formula; space group; theory; result
C13H14BrN3O2; P-1; r2SCAN+rVV10 shifted to the HSE06 gap; "refractive index extrapolated to infinite wavelength 1.73; electronic contribution to the dielectric constant 3.00; index of refraction n for 589 nm light 1.77; long-wavelength birefringence 0.310; refractive-index anisotropy at 589 nm 0.352; ν_d 26"
RbH5P2O8; C2/c, No. 15; r2SCAN shifted to the HSE06 gap; "refractive index extrapolated to infinite wavelength 1.50; electronic contribution to the dielectric constant 2.25; index of refraction n for 589 nm light 1.51; long-wavelength birefringence 0.055; refractive-index anisotropy at 589 nm 0.056; ν_d 89"
Al6Ge5; R-3c, No. 167; r2SCAN shifted to the HSE06 gap; "refractive index extrapolated to infinite wavelength 5.05; electronic contribution to the dielectric constant 25.5; index of refraction n for 589 nm light 6.61; long-wavelength birefringence 0.331; refractive-index anisotropy at 589 nm 0.225; optical absorption edge at 1 μm⁻¹ (direct transitions only) 1.30 eV"
CaAgAs; P4/nmm; r2SCAN shifted to the HSE06 gap; "refractive index extrapolated to infinite wavelength 3.62; electronic contribution to the dielectric constant 13.1; index of refraction n for 589 nm light 3.92; long-wavelength birefringence 0.134; refractive-index anisotropy at 589 nm 0.986; optical absorption edge at 1 μm⁻¹ (direct transitions only) 0.40 eV"
ZnBe2Se3; Cc; r2SCAN shifted to the HSE06 gap; "refractive index extrapolated to infinite wavelength 2.40; electronic contribution to the dielectric constant 5.75; index of refraction n for 589 nm light 2.49; long-wavelength birefringence 0.018; refractive-index anisotropy at 589 nm 0.021; ν_d 20"
FrCoCl3; P6_3/mmc, No. 194; r2SCAN+U+rVV10 shifted to the HSE06 gap; "refractive index extrapolated to infinite wavelength 1.77; electronic contribution to the dielectric constant 3.13; index of refraction n for 589 nm light 1.79; long-wavelength birefringence 0.025; refractive-index anisotropy at 589 nm 0.027; ν_d 43"
Rb3RhF7; Cm, No. 8; r2SCAN shifted to the HSE06 gap; "refractive index extrapolated to infinite wavelength 1.52; electronic contribution to the dielectric constant 2.32; index of refraction n for 589 nm light 1.55; long-wavelength birefringence 0.038; refractive-index anisotropy at 589 nm 0.052; optical absorption edge at 1 μm⁻¹ (direct transitions only) 2.39 eV"
Sr2CaAsN; Imma; r2SCAN+rVV10 shifted to the HSE06 gap; "refractive index extrapolated to infinite wavelength 2.66; electronic contribution to the dielectric constant 7.10; index of refraction n for 589 nm light 2.99; long-wavelength birefringence 0.155; refractive-index anisotropy at 589 nm 0.087; optical absorption edge at 1 μm⁻¹ (direct transitions only) 1.26 eV"
ScAm2NbO7; Imma; r2SCAN shifted to the HSE06 gap; "refractive index extrapolated to infinite wavelength 2.20; electronic contribution to the dielectric constant 4.83; index of refraction n for 589 nm light 2.30; long-wavelength birefringence 0.094; refractive-index anisotropy at 589 nm 0.128; optical absorption edge at 1 μm⁻¹ (direct transitions only) 2.73 eV"
Cs2GeCl5F; I4mm, No. 107; r2SCAN+rVV10 shifted to the HSE06 gap; "refractive index extrapolated to infinite wavelength 1.70; electronic contribution to the dielectric constant 2.91; index of refraction n for 589 nm light 1.73; long-wavelength birefringence 0.025; refractive-index anisotropy at 589 nm 0.028; ν_d 39"
Ru(NH3)2(NO)Cl3; P2_1/c, No. 14; r2SCAN+rVV10 shifted to the HSE06 gap; "refractive index extrapolated to infinite wavelength 1.95; electronic contribution to the dielectric constant 3.78; index of refraction n for 589 nm light 2.02; long-wavelength birefringence 0.256; refractive-index anisotropy at 589 nm 0.306; ν_d 18"
Bi2MnTiO6; Pm, No. 6; r2SCAN+U shifted to the HSE06 gap; "refractive index extrapolated to infinite wavelength 2.24; electronic contribution to the dielectric constant 5.02; index of refraction n for 589 nm light 2.33; long-wavelength birefringence 0.091; refractive-index anisotropy at 589 nm 0.107; optical absorption edge at 1 μm⁻¹ (direct transitions only) 3.29 eV"
Rb2FeNpO6; Fm-3m, No. 225; r2SCAN+U shifted to the HSE06 gap; "refractive index extrapolated to infinite wavelength 2.31; electronic contribution to the dielectric constant 5.32; index of refraction n for 589 nm light 2.46; optical absorption edge at 1 μm⁻¹ (direct transitions only) 3.08 eV; theoretical offset of the absorption onset above the band gap 0.66 eV; optical absorption edge at 10 μm⁻¹ (direct transitions only) 3.49 eV"
C7H12N2O2; P-1, No. 2; r2SCAN+rVV10 shifted to the HSE06 gap; "refractive index extrapolated to infinite wavelength 1.63; electronic contribution to the dielectric constant 2.65; index of refraction n for 589 nm light 1.65; long-wavelength birefringence 0.178; refractive-index anisotropy at 589 nm 0.191; ν_d 54"
Cd2Nb2O7; Fd-3m, No. 227; r2SCAN shifted to the HSE06 gap; "refractive index extrapolated to infinite wavelength 2.28; electronic contribution to the dielectric constant 5.21; index of refraction n for 589 nm light 2.37; ν_d 19; optical absorption edge at 1 μm⁻¹ (direct transitions only) 4.08 eV; theoretical offset of the absorption onset above the band gap 0.52 eV"
Mg6ZnVO8; P4/mmm, No. 123; r2SCAN+U shifted to the HSE06 gap; "refractive index extrapolated to infinite wavelength 1.81; electronic contribution to the dielectric constant 3.28; index of refraction n for 589 nm light 1.84; long-wavelength birefringence 0.020; refractive-index anisotropy at 589 nm 0.026; optical absorption edge at 1 μm⁻¹ (direct transitions only) 4.87 eV"
(H3O)C2O2Cl2F·5H2O; P-1, No. 2; r2SCAN+rVV10 shifted to the HSE06 gap; "refractive index extrapolated to infinite wavelength 1.52; electronic contribution to the dielectric constant 2.30; index of refraction n for 589 nm light 1.53; long-wavelength birefringence 0.071; refractive-index anisotropy at 589 nm 0.076; ν_d 63"
Ag2Se; P4/nmm, No. 129; r2SCAN+rVV10 shifted to the HSE06 gap; "refractive index extrapolated to infinite wavelength 2.99; electronic contribution to the dielectric constant 8.97; index of refraction n for 589 nm light 3.92; long-wavelength birefringence 0.080; refractive-index anisotropy at 589 nm 0.741; optical absorption edge at 1 μm⁻¹ (direct transitions only) 2.14 eV"
Fr2ScF5; P4/mmm, No. 123; r2SCAN shifted to the HSE06 gap+SOC; "refractive index extrapolated to infinite wavelength 1.49; electronic contribution to the dielectric constant 2.23; index of refraction n for 589 nm light 1.50; long-wavelength birefringence 0.011; refractive-index anisotropy at 589 nm 0.012; ν_d 72"
CaFe3O(PO4)3; P2_1/m, No. 11; r2SCAN+U shifted to the HSE06 gap; "refractive index extrapolated to infinite wavelength 1.82; electronic contribution to the dielectric constant 3.31; index of refraction n for 589 nm light 1.87; long-wavelength birefringence 0.037; refractive-index anisotropy at 589 nm 0.047; ν_d 19"
CaSnSi4O10; P4/ncc, No. 130; r2SCAN shifted to the HSE06 gap; "refractive index extrapolated to infinite wavelength 1.69; electronic contribution to the dielectric constant 2.86; index of refraction n for 589 nm light 1.72; long-wavelength birefringence 0.022; refractive-index anisotropy at 589 nm 0.022; ν_d 37"
Cs5As2Cl2; Cmce; r2SCAN+rVV10 shifted to the HSE06 gap; "refractive index extrapolated to infinite wavelength 2.18; electronic contribution to the dielectric constant 4.77; index of refraction n for 589 nm light 2.15; long-wavelength birefringence 0.296; refractive-index anisotropy at 589 nm 0.055; optical absorption edge at 1 μm⁻¹ (direct transitions only) 1.26 eV"
CaSnO3; Imma, No. 74; r2SCAN shifted to the HSE06 gap; "refractive index extrapolated to infinite wavelength 1.91; electronic contribution to the dielectric constant 3.65; index of refraction n for 589 nm light 1.95; long-wavelength birefringence 0.027; refractive-index anisotropy at 589 nm 0.027; ν_d 35"
Ba2GdCl7; P2_1/c, No. 14; r2SCAN+rVV10 shifted to the HSE06 gap; "refractive index extrapolated to infinite wavelength 1.74; electronic contribution to the dielectric constant 3.04; index of refraction n for 589 nm light 1.76; long-wavelength birefringence 0.016; refractive-index anisotropy at 589 nm 0.016; ν_d 55"